Computed values

Within ωB97M-V/SMD//B3LYP-D4, the aqueous wet-etch step in which water breaks the Si-F bond of the post-halogen-etch silicon model cluster Si(SiH3)3-F (no extra explicit H2O, [etchant] = 1 M, direct route, no adduct) (remark: this method missed its lab check) is found to have a ΔG of the reactant complex vs. separated reactants (25 °C) of 12.1 kJ mol⁻¹, a Gibbs energy at 25 °C of the activated complex (forming Si···O, breaking Si···F, transfer of H) minus that of the isolated reactants of 126.9 kJ mol⁻¹ and a ΔGPC relative to isolated reactants (T = 25 °C) of 36.5 kJ mol⁻¹.

A Si_{Hf}-Ta_{Hf} pair in monoclinic hafnium oxide (P2_1/c, #14) (most stable geometry for each charge state) was studied in DD-r²SCAN (remark: not checked against measurements), where its lowest principal elastic dipole moment at charge -1 and EF = Ev (positive sign: defect expands the lattice) equals -5.8 eV, its middle eigenvalue of the elastic dipole tensor, charge state -1, EF at the valence band maximum (positive for lattice expansion) equals 7.7 eV and its P_max(q = -1, EF = E_VBM), largest eigenvalue of the elastic dipole tensor (positive = expansion) equals 11.0 eV.

Within TASK on r²SCAN geometries, Pmc21 MgZnO2 doped with 1.3×10^21 cm^-3 W on Mg sites (6.25% substitution) (long-range-ordered alloy, q = 0 dopant with periodic images, r2SCAN lattice of the undoped host, site point group m, no SOC) (remark: not checked against measurements; another form is close in energy, and other methods may prefer it) is found to have a mean energy of the second-lowest minority-spin W d level in the conduction band above the valence band edge of 6.26 eV, a bottom of the second-lowest minority-spin W d level in the conduction band above the valence band edge of 5.87 eV, a top of the second-lowest minority-spin W d level in the conduction band above the valence band edge of 6.60 eV, a filling of the second minority-spin W d level counted up from the lowest, in the conduction band of 0.0 % and a percentage of the second-lowest minority-spin W d level in the conduction band localized on W of 53 %.

A C atom (in C3H7AlO; bonded to 3 H and C; one of 2 alike) of the adsorbed product of the step O-H* + O-AlMe(OiPr)* → (O)2Al(OiPr)* + CH4 (earlier: AlMe2(OiPr) monomer binds at O-H and loses Me as CH4) on hydroxylated hexagonal La2O3(0001), with 10.0 OH per nm² (coverage 0.83 per nm²) was studied in r²SCAN on r²SCAN+rVV10 geometries (remark: one of several forms of this termination; the surface is metastable, as it has a lower form; the product may have lower forms), where its ground-state Bader charge of C equals -0.02 e and its range of initial-state C 1s core-level shifts among like atoms (max − min) equals 0.10 eV.

Zr-site Ge in amorphous Cu50Zr50 (arithmetic mean over sites) was studied in r2SCAN meta-GGA (remark: a learned potential made the glass), where its Bader charge of Ge equals -0.81 e, its Bader volume of Ge equals 21.0 Å3, its μ(Ge) equals 0 μ_B and its nearest-neighbor distance of Ge equals 2.57 Å.

Within r²SCAN on HSE06 geometries, N on O's site next to Si on Hf's site in HfZrO4 (Pc) (polar orthorhombic phase, Hf and Zr in alternate (001) planes, charge 0, spin 1/2, on the O site with 2 Hf and 1 Zr at a mean 2.11 Å, about C1 symmetry, nucleus: O with 1 Si at 1.98 Å, 2 Zr at 2.15 to 2.31 Å and 1 Hf at 2.18 Å, 2.64 Å from the atom with the most spin) (remark: this charge is never the stable one) is found to have a nuclear quadrupole coupling constant of ¹⁷O of -1.78 MHz and a Voronoi spin population of the atom of 0.025 electrons.

Mo_{Al} in wurtzite aluminum nitride (charge -1, spin 2, about C1 symmetry, nucleus: Al with 4 N at 1.86 to 1.91 Å, 3.13 Å from the atom with the most spin) was studied in DD-PBE0 on HSE06 geometries, where its Voronoi spin population of the atom equals 0.022 electrons.

Zn on Hf's site near the interface of amorphous HfO2 on amorphous In3GaZn2O8 (0.1 Å into the amorphous In3GaZn2O8 from interface 1, at a site bonded to 6 O) was studied in HISS (remark: one site in one model; involves a charge at which the stack's own anions bond to each other; the same calculation in HSE06 missed its lab check), where its U_eff = E(q+1) + E(q−1) − 2E(q) at q = -1 equals -0.95 eV.

α-Ga2O3 (R-3c) with Hf on 6.25% of the Ga sites (2.6×10²¹ cm⁻³) (periodic array of neutral dopants, at the undoped r2SCAN lattice, no spin-orbit coupling) was studied in HSE06 on r²SCAN geometries (remark: not checked against measurements), where its EF − EC (rigid-band approximation, undoped host at the same electron concentration) equals 1.841 eV and its D(EF) for rigid bands of the pure host at matched electron density equals 2.9e+21 per eV per cm³.

the cleavage of SiH3N(CH3)2* into SiH2N(CH3)2* and H* on the (100) face of Co/Si-terminated CoSi predosed with 0.6 iPr-dad per square nanometre (1.56 nm² cell, iPr-dad: 1,4-diisopropyl-1,4-diazabutadiene) was studied in rev-vdW-DF2 (remark: this method missed its lab check on clean surfaces' barriers; it may split as it lands), where its reaction barrier measured from the adsorbed reactant equals 0.08 eV.

Within ωB97X-D3(BJ), gas-phase PH3 activation by RhCl(PF3) through oxidative addition to yield RhH(PH2)Cl(PF3) (remark: a species has a lower, rearranged form) is found to have a net atomic charge of Rh in the product from Hirshfeld population analysis of 0.24 e.

Within HSE06 hybrid DFT, Fe_{i} in 2H-molybdenum diselenide (using elemental reference phases for the atomic chemical potentials) (remark: a lower state may be missing; a hybrid suits this metal reservoir poorly; not checked against measurements) is found to have a formation energy with the Fermi level at midgap of 1.74 eV, a lowest-formation-energy charge state at midgap of 1 e, a formation energy at the VBM for charge state +2 of 0.55 eV, a formation energy at the VBM for charge state +1 of 1.03 eV, a formation energy at the VBM for charge state 0 of 2.22 eV and a formation energy at the VBM for charge state -1 of 3.55 eV.

A Si atom (in Cl5Si2; bonded to 2 Cl and Si, and to O of the surface) of the adsorbed product of the step O-H* + Si2Cl6 → O-Si(SiCl3)Cl2* + HCl (SiCl3 = trichlorosilyl) on hydroxylated anatase TiO2(001) surface (4.7 terminal OH/nm²) (surface concentration Γ = 0.78 nm⁻²) was studied in r²SCAN ΔSCF on r²SCAN+rVV10 geometries (remark: its lab check passed, but had no case like this; the real surface's full reconstruction is left out; the product may have lower forms), where its BE(Si 2p3/2) relative to E_vac of the surface prior to adsorption (single-line experimental calibration) equals 107.75 eV.

P_{i} in α-germanium (charge state -1, free-carrier scattering neglected) was studied in PBEsol (partly with r²SCAN force constants) + T-matrix and Boltzmann transport (remark: the same calculation in r2SCAN missed its lab check on dopants that give free carriers; rough, as its electronic state depends on the k-points; the host's gap nearly or wholly closes in this functional; rough, as an atom is too loosely held to be harmonic; sensitive to a small gap between the defect's levels), where its kL (300 K, defect conc. 1e17 cm⁻³) equals 49.7 W/m-K, its lattice thermal conductivity at 300 K for a defect concentration of 1 × 10¹⁸ cm⁻³ equals 48.0 W/m-K, its κL at 300 K with 1 × 10¹⁹ defects/cm³ equals 39.4 W/m-K, its κL at 300 K with 1 × 10²⁰ defects/cm³ equals 22.0 W/m-K and its lattice thermal conductivity at 300 K for a defect concentration of 1 × 10²¹ cm⁻³ equals 8.05 W/m-K.

Within PBE0-D3(BJ)//ωB97X-D3(BJ), the product complex of the gas-phase abstraction Ru(MeCp)2 + O → Ru(cyclo[C(CH2)CHCHCHCH])(MeCp) + OH (triplet spin state) (remark: not checked against measurements) is found to have a relative enthalpy ΔH at 298 K (isolated reactants taken as zero) of -113.8 kJ mol⁻¹.

An In atom (neighbours O at 2.09, 2.10, 2.11, 2.23 and 2.38 Å; nearest metal In at 3.33 Å; 7.32 Å from the defect) at an O vacancy holding one H (charge 0; as H on metal; the missing O was bonded to 3 In; nearest metals In at 2.1 Å, In at 2.2 Å, In at 2.3 Å, Ga at 3.0 Å and Zn at 3.4 Å) in amorphous In-Ga-Zn-O (In:Ga:Zn = 4:2:3) was studied in r2SCAN meta-GGA (remark: a learned potential made the glass; it may ionize in a larger cell; this form is never the stable one in HSE06), where its Ns↑ − Ns↓ in the atom's PAW sphere equals 0.003 electrons, its spin-up minus spin-down p occupancy of the atom's PAW sphere equals 0.000 electrons and its spin-up minus spin-down d occupation in the atom's PAW sphere equals 0.000 electrons.

gaseous NiF(dmamp) (name: (1-dimethylamino-2-methyl-2-propoxo)fluoronickel) was studied in binary-encounter-Bethe (BEB) theory on G0W0 levels//ωB97X-D3(BJ) (remark: not checked against measurements), where its total electron impact ionisation cross-section at 10 eV equals 0.0770 Å², its total electron impact ionisation cross-section at 12 eV equals 0.571 Å², its total electron impact ionisation cross-section at 15 eV equals 2.35 Å², its total electron impact ionisation cross-section at 20 eV equals 7.05 Å², its total electron impact ionisation cross-section at 30 eV equals 14.6 Å² and its total electron impact ionisation cross-section at 50 eV equals 21.8 Å².

the gas-phase ligand exchange InH2F + SiH4 → InH3 + SiH3F was studied in PBE0-D3(BJ)//ωB97X-D3(BJ) (remark: not checked against measurements), where its ΔH‡(298 K) relative to separated reactants on the singlet surface equals -1.2 kJ mol⁻¹.

Within rev-vdW-DF2, the band of the O-H stretch of weakly hydrogen-bonded OH bonded to Si (the higher in wavenumber of 2 such; 2 modes per cell) at the reacting site before the step Ru(chd)(CO)3 → Ru(chd)(CO)2* + CO (chd = 1,3-cyclohexadiene) on (101) surface of α-cristobalite SiO2 with 4.9 Q³ silanols/nm² (computational cell 1.6 nm² in area) (remark: not checked against measurements) is found to have an out-of-plane IR intensity per cell of 6.1 km/mol.

antipolar orthorhombic (Pbca) ZrO2 with Ca on 6.25% of the cation sites and Mo on 6.25% of the cation sites (stress-free, one quasi-random Zr28Ca2Mo2O64 cell) was studied in DFT-LDA (remark: not checked against measurements), where its shortest lattice parameter of the pseudocubic cell equals 4.990 Å, its length of the middle pseudocubic axis equals 5.038 Å and its long-axis lattice parameter of the pseudocubic cell equals 5.205 Å.

Within HSE06 on r²SCAN geometries, an O vacancy with one H 4.3 Å away (charge 0; as H on metal; the missing O was bonded to 2 In and 2 Zn; the metals nearest to the vacant site are Zn at 1.9 Å, In at 2.1 Å, Zn at 2.2 Å, Zn at 2.6 Å and Zn at 3.2 Å) in amorphous In-Ga-Zn oxide (In:Ga:Zn = 1:1:2) (remark: not checked against measurements; a learned potential made the glass; it may ionize in a larger cell; this form is never the stable one in HSE06) is found to have an In, Ga and H hyperfine-induced ESR width (SD of the full spectrum about its centre) of 150.0 mT, a standard deviation of the full EPR spectrum due to In, Ga and H hyperfine splittings excluding the largest-contributing nucleus of 17.3 mT and an effective fraction of the ~160-atom cell over which the spin is delocalised (participation ratio) of 0.085.

The band of the bend of CH bonded to two C and Ru (mixed with the C-C stretch of CH bonded to two C and Ru; the 3rd highest in wavenumber of 6 such; 2 modes per cell) at the reacting site after the step RuCp2 → Ru(C5H5)* + C5H5* on clean Ir(111) (computational cell 1.0 nm² in area) was studied in DFT (PBEsol) (remark: such values missed their lab check in r2SCAN+rVV10; the product may have lower forms), where its mean harmonic wavenumber weighted by IR intensity equals 1038 cm-1.

Na_{Al} in Ga3AlP4 (P-43m, #215) (ordered structure, atoms exchanged with the bulk elements) was studied in r²SCAN with HSE06 band edges (remark: not checked against measurements), where its formation energy with the Fermi level at midgap equals 3.03 eV and its lowest-formation-energy charge state at midgap equals -2 e.

Within r²SCAN+rVV10, the reaction H(surface) + 1/2 Br2(g) → Br(surface) + 1/2 H2(g) on diamond(100)-(2×1), with one H on each dimer atom, after replacing 11.9 H per nm² by Br (periodic surface cell, 1.01 nm² in area) (remark: this method missed its lab check on metals; a rebuilt layer, which a real surface needn't reach) is found to have a mean differential reaction energy over the range from zero to this coverage of 1.24 eV.